WMoIrCu5 in Amm2 | PBEsol | volume: 12.9 Å³/atom